Simulation summary

When an unsupported 0.24-nm-thick nanosheet with (110) faces, made of ScAl in Pm3̄m (1 atomic layer, 300 K, current along [1-10]) is calculated with PBEsol on rescaled r2SCAN geometries (remark: not checked against measurements; the relaxation wasn't fully converged), the ballistic conductance per unit width for a Fermi level shift of -0.2 eV is 2.81 G₀/nm, the ballistic conductance per unit width for a Fermi level shift of -0.1 eV is 2.52 G₀/nm, the ballistic conductance per unit width for a Fermi level shift of +0.1 eV is 1.84 G₀/nm and the ballistic conductance per unit width for a Fermi level shift of +0.2 eV is 2.08 G₀/nm.
When the band of the symmetric C-H stretch of CH3 bonded to Si (2 modes per cell) at the reacting site after the step O-H* + SiMe3(NC4H8) → O-SiMe2(NC4H8)* + CH4 on α-cristobalite SiO2(101) with 4.9 single silanols per nm² (1.6 nm² cell) is calculated with DFT-PBEsol (remark: not checked against measurements; the product may have lower forms; rough, from few k-points), the absolute IR intensity A per cell (E ∥ surface, both directions summed) is 2.9 km/mol.
When the band of the skeletal bend at C bonded to three C and Pt (mixed with the skeletal bend at Pt bonded to seven C and two Ru; skeletal bend at CH bonded to two C and Pt; the lower in wavenumber of 2 such; one mode per cell) at the reacting site after the step Pt(MeCp)Me3 → Pt(MeCp)Me2* + Me* on Ru(0001), with a quarter layer of O in hcp hollows (2×2) (1.0 nm² cell) is calculated with r2SCAN+rVV10 (remark: not checked against measurements; the product may have lower forms), the infrared intensity I⊥ (per cell, field perpendicular to the surface plane) is 0.4 km/mol.
We ran DFT-r2SCAN on Ta at the Σ13 (320)[001] symmetric tilt grain boundary in fcc Cu (substituting on the most compressed Cu site, one solute atom per 0.69 nm²) (remark: this method missed its lab check) and found that its ΔE_seg (bulk Cu substitutional reference, negative = exothermic segregation) is 0.28 eV.
We ran DFT (LDA) on polar orthorhombic (Pca21) HfO2 with Y on 12.5% of the cation sites and W on 6.25% of the cation sites (stress-free, one quasi-random Hf26Y4W2O64 cell, single domain, axis 1 the long one and 3 along the polarization as counted from fluorite) (remark: not checked against measurements) and found that its piezoelectric tensor component d33 is -3.1 pm/V, its piezoelectric tensor component d31 is -2.6 pm/V, its piezoelectric tensor component d32 is -1.9 pm/V, its piezoelectric tensor component d15 is -2.2 pm/V, its piezoelectric tensor component d24 is 7.9 pm/V and its effective d33,f of a film clamped by its substrate, along c is -4.57 pm/V.
When the aqueous cleavage of the Ti-O bond of Ti(OH)F2-OTi(OH)3 (a cluster model of TiO2) by acid hydrolysis with H3O⁺ (3 further explicit waters, etchant at 1 mol/L, hydrolysis) is calculated with ωB97M-V/SMD//B3LYP-D4 (remark: this method missed its lab check; the change with temperature is unreliable; the metal has fewer neighbors than in many solids, so may react far more easily than its film; the metal may hold too few waters; ωB97M-V's barriers on metals are below measured ones; forms with a further bridge, which can be much lower, were left out), the Gibbs energy of activation at 80 °C taken as the largest increase from the reactants or any preceding minimum is 46.7 kJ mol⁻¹, the log₁₀(k_TST/s⁻¹) per bond (80 °C, [etchant] = 1 M) is 6.0, the Gibbs energy of activation at 160 °C taken as the largest increase from the reactants or any preceding minimum is 46.4 kJ mol⁻¹ and the log₁₀(k_TST/s⁻¹) per bond (160 °C, [etchant] = 1 M) is 7.4.
We ran DFT-r2SCAN on the Ga_{Zr}-Fᵢ complex in m-ZrO₂ (charge 0, on the O site with 3 Zr at 2.05 to 2.16 Å, atom: Ga with 5 O at 1.91 to 2.34 Å, part of the defect) and found that its Ga Bader charge q (ground state) is 1.97 e.
When SiH(CH₃)₃ on the (110) surface of molybdenum precovered with 8.0 chlorine atoms per nm² (1.12 nm² cell) is calculated with RPBE//rev-vdW-DF2 (remark: the same calculation in rev-vdW-DF2 missed its lab check on clean surfaces), the adsorption energy E_ads (negative = bound) is 0.26 eV.
When the Ge_{Y}-V_{Y} complex in bixbyite Y₂O₃ (charge -1, spin 1/2, on the Y site with 6 O at a mean 2.28 Å and the Y site with 6 O at a mean 2.28 Å, about C1 symmetry, nucleus: Y with 6 O at 2.24 to 2.33 Å, 5.05 Å from the atom with the most spin) is calculated with DFT-HSE06 (remark: this charge is never the stable one; the isotropic part lacks core polarization), the ⁸⁹Y HFC principal value (smallest in magnitude) is -0.31 MHz, the ⁸⁹Y hyperfine A-tensor eigenvalue of second-largest magnitude is -0.31 MHz and the ⁸⁹Y hyperfine A-tensor eigenvalue of largest magnitude is -1.16 MHz.
When an O atom (bonded to 3 In and 1 Ga; 3.17 Å from the defect) at an O vacancy holding two H (charge 0; as two H on metals; the missing O was bonded to 2 In and 2 Ga; nearest metals In at 1.9 Å, Ga at 2.1 Å, In at 2.1 Å, Ga at 2.9 Å and Ga at 3.4 Å) in amorphous ternary oxide containing indium and gallium in a mole ratio of 2 to 1 is calculated with DFT-r2SCAN (remark: such values missed their lab check; a learned potential made the glass; includes a lasting rearrangement of the glass), the ¹⁷O quadrupole coupling constant (C_Q) is 3.06 MHz and the quadrupolar asymmetry parameter ηQ is 0.80.
When vacancy-compensated Ca-doped wurtzite GaN (Ca on 18.8% of cation sites, vacancies on 6.25% of N sites) (stress-free, one quasi-random Ga39Ca9N45 cell) is calculated with DFT-r2SCAN (remark: not checked against measurements), the low-frequency dielectric constant for E ⊥ c, clamped cell is 11.25 and the c-axis static dielectric constant, strain-clamped is 12.41.
When V_{Ti} in rutile TiO₂ (net spin 1 μB at charge -3 and 0 μB at charge -4) is calculated with DD-r2SCAN (remark: one charge is never the lowest (negative U); depends on the cell's size; such values missed their lab check), the photon energy of vertical emission on electron capture at charge -3, if radiative is 1.52 eV.
We ran DFT-HSE06 on interstitial Ag in alpha-Al2O3 in R-3c (net spin 1 μB at charge 0 and 0 μB at charge -1, in a metastable form at charge 0) (remark: one charge is never the lowest (negative U)) and found that its trap level Et − Ev (0/−) is 6.24 eV and its trap depth Ec − Et (0/−) is 1.87 eV.
When the C_{Ge}-P_{Ge} complex in diamond-cubic Ge (net spin 1 μB at charge 0 and 0 μB at charge -1) is calculated with DFT-HSE06 (remark: the pair isn't bound at some charges; such values missed their lab check), the PL FWHM (0 K, hole capture, initial charge -1) is 0.13 eV.
We ran LAK on r2SCAN geometries on an O atom (bonded to 2 Ga and 1 Zn; 3.03 Å from the defect) at interstitial H (charge +1; as a hydroxyl; nearest metals Ga at 2.4 Å, Zn at 2.5 Å, Zn at 2.5 Å, Ga at 2.6 Å and Ga at 2.8 Å) in amorphous ternary oxide containing gallium and zinc in a mole ratio of 5 to 1 (remark: such values missed their lab check; a learned potential made the glass) and found that its ¹⁷O quadrupole coupling constant (C_Q) is 5.38 MHz.
We ran LAK on r2SCAN geometries on a Zn atom (bonded to 4 O; to 5 O without the defect; 2.65 Å from the defect) at an O vacancy with one H 3.9 Å away (charge -1; as H on metal; the missing O was bonded to 1 In and 3 Zn; the metals nearest to the vacant site are Zn at 1.5 Å, Zn at 1.7 Å, Zn at 1.8 Å, Zn at 2.6 Å and Zn at 2.9 Å) in amorphous In-Zn oxide (In:Zn = 1:3) (remark: such values missed their lab check; a learned potential made the glass; metals trap two of the electrons, and in HSE06 such forms are almost never as stable as charge +1) and found that its ⁶⁷Zn quadrupolar coupling constant C_Q is 19.9 MHz.